Computed values

formula & space group & case & method & remark & result \\
\hline
CuRuRhNiAl4 & Pmm2 & +1.5% shear strain between [100] and [010] & PBEsol & - & electronic DOS in a window of about ±0.2 eV centered on the Fermi energy 0.457 states/eV per atom; total energy per atom referenced to zero strain 1.129 meV/atom; shearing stress (τ) 1.882 GPa \\
V₂RuFe & P4/mmm & - & PBEsol & - & electronic DOS in a window of about ±0.2 eV centered on the Fermi energy 1.238 states/eV per atom; mean magnitude of the group velocity on the Fermi surface 2.239 10⁵ m/s; electron spin polarization in an energy window around E_F 43.70 %; max. atomic spin moment m_s 1.299 μB \\
L12 Ni3Pd & Pm-3m & - & PBE & doubtful & electronic DOS in a window of about ±0.2 eV centered on the Fermi energy 1.662 states/eV per atom; mean magnitude of the group velocity on the Fermi surface 2.291 10⁵ m/s \\
LaCuSi & P6₃/mmc & - & rSCAN & doubtful & electronic DOS in a window of about ±0.2 eV centered on the Fermi energy 0.317 states/eV per atom \\
monoclinic Ni₃Se₄ & - & - & PBEsol & - & electronic DOS in a window of about ±0.2 eV centered on the Fermi energy 0.544 states/eV per atom \\
CaCu5-type LaNi₅ & P6/mmm & - & revTPSS & - & electronic DOS in a window of about ±0.2 eV centered on the Fermi energy 0.854 states/eV per atom; electron spin polarization in an energy window around E_F -39.22 %; max. atomic spin moment m_s 0.368 μB \\
CsCl-type ZrRu & - & - & PBE & - & electronic DOS in a window of about ±0.2 eV centered on the Fermi energy 0.316 states/eV per atom; mean magnitude of the group velocity on the Fermi surface 6.069 10⁵ m/s; arithmetic mean of the Voigt and Reuss shear moduli 79.92 GPa; Hill Young's modulus E_H 209.2 GPa; elastic constant C11 331.7 GPa; elastic constant C12 108.2 GPa \\
NiH & P4₂/mmc & - & PBEsol & - & electronic DOS in a window of about ±0.2 eV centered on the Fermi energy 0.462 states/eV per atom; mean magnitude of the group velocity on the Fermi surface 3.479 10⁵ m/s \\
Mg₂CdWTe₆ & Imm2 & - & SCAN & doubtful & electronic DOS in a window of about ±0.2 eV centered on the Fermi energy 0.154 states/eV per atom \\
1T-NiTe2 & P-3m1 & -1.5% biaxial strain in the (10-10) plane & PBE+D3(BJ) & - & electronic DOS in a window of about ±0.2 eV centered on the Fermi energy 0.522 states/eV per atom; mean magnitude of the group velocity on the Fermi surface 6.254 10⁵ m/s; total energy per atom referenced to zero strain 3.878 meV/atom; direction-averaged in-plane stress σ_ip (positive for tension) -1.920 GPa \\
VHfCN & P4/mmm & -2% biaxial strain in the (001) plane & PBE & - & electronic DOS in a window of about ±0.2 eV centered on the Fermi energy 0.610 states/eV per atom; direction-averaged in-plane stress σ_ip (positive for tension) -13.45 GPa \\
PtPdGeSi & P21/m & +0.5% biaxial strain in the (100) plane & PBE & - & electronic DOS in a window of about ±0.2 eV centered on the Fermi energy 0.282 states/eV per atom \\
A15 Nb₃Pt & - & +3% biaxial strain in the (111) plane & r2SCAN & - & electronic DOS in a window of about ±0.2 eV centered on the Fermi energy 1.172 states/eV per atom; total energy per atom referenced to zero strain 26.02 meV/atom; direction-averaged in-plane stress σ_ip (positive for tension) 8.101 GPa \\
MoGeSi & I4mm & +1.5% biaxial strain in the (001) plane & LDA & doubtful & electronic DOS in a window of about ±0.2 eV centered on the Fermi energy 0.123 states/eV per atom \\
TaReSe₄ & P6̄m2 & - & PBE+D3(BJ) & - & electronic DOS in a window of about ±0.2 eV centered on the Fermi energy 0.761 states/eV per atom \\
TiTaNi₄ & F4̄3m & - & PBE & - & electronic DOS in a window of about ±0.2 eV centered on the Fermi energy 1.368 states/eV per atom; electron spin polarization in an energy window around E_F 15.83 %; max. atomic spin moment m_s 0.194 μB \\